Simulation summary

According to r²SCAN+rVV10, for the best-conducting or the mean polarisation, NaSnF (P4/mmm, #123) has an energy of the lowest plasmon for the best-conducting or the mean polarisation of 8.24 eV.